| formula | system | theory | remark | log10 of the rate constant of crossing the barrier in s⁻¹ (from the adsorbed state, 300 °C) | log10 of the rate constant of crossing the barrier in s⁻¹ (from the adsorbed state, 400 °C) |
|---|---|---|---|---|---|
| (101)-oriented alpha-cristobalite SiO$_2$ with a silanol number of 4.9 OH/nm2 (all single silanols) | reaction O-Si(OEt)3* + H2O2 → O-Si(OEt)2(OOH)* + EtOH (co-reactant's ligand exchange; following O-H* + Si(OEt)4 → O-Si(OEt)3* + EtOH; the grafted Si is bonded to one O of the surface), 1.63 nm² cell | transition-state theory on HSE06-D3(BJ)//r2SCAN+rVV10 with a CCSD(T) cluster correction | r2SCAN+rVV10 missed its lab check on barriers; a lower path may exist; this method's largest rise lies between other states | 1.5 | 3.1 |